| crystal | case | functional | remark | lattice constant a [Å] | lattice constant b [Å] | lattice constant c [Å] |
|---|---|---|---|---|---|---|
| Pca2₁ Hf0.5Zr0.5O2 with 6.25% Ga on cation sites, compensated by vacancies on 1.56% of O sites | (001) film, εxx = εyy = +2%, single SQS cell (Hf15Zr15Ga2O63) | r2SCAN+rVV10 | not checked against measurements | 5.348 | 5.127 | 5.004 |